Calculated properties

AcCeK2Te4 (P2/m) by r2SCAN+rVV10 → electron density of states mass 16 m_e, effective density of conduction states at 300 K 1.7e+21 per cm³, distance to the next conduction band of its spin 0.00 eV, hole density of states mass 24 m_e, effective density of valence states at 300 K 3e+21 per cm³, distance to the next valence band of its spin 0.77 eV